Calculated properties

At the HSE06 level, Re3PtFe4 (space group Fmm2) (remark: doubtful: it includes the strain energy of another functional's geometry) shows a mixing energy relative to ReFe and PtFe in the Pmma structure of 344.2 meV per atom.